Simulation summary

Calculations on B2O3 (space group P6_1, no. 169) with DFT-r2SCAN yield a static dielectric constant ε0 of 7. In the lab, B2O3 (amorphous) shows a static permittivity of 3.2 (trace sodium oxide impurity).
Calculations on BrCsI2 (space group Pnma, no. 62) with r2SCAN+rVV10 yield a static dielectric constant ε0 of 7.
With r2SCAN+rVV10, we obtain for N2SrZr (space group R-3m, no. 166) a static dielectric constant ε0 of 137.
Calculations on Cl2HgLi2O (space group Cmc2_1, no. 36) with r2SCAN+rVV10 yield a static dielectric constant ε0 of 7.
Calculations on Ca3O12Si3Tb2 (space group Ia-3d, no. 230) with DFT-PBEsol yield a static dielectric constant ε0 of 14.
Calculations on Br3Cs (space group Pnma, no. 62) with r2SCAN+rVV10 yield a static dielectric constant ε0 of 6.
With DFT-r2SCAN, we obtain for NaO8TbW2 (space group P1, no. 1) a static dielectric constant ε0 of 13.
Calculations on CKNSe (space group Pbcm, no. 57) with r2SCAN+rVV10 yield a static dielectric constant ε0 of 6.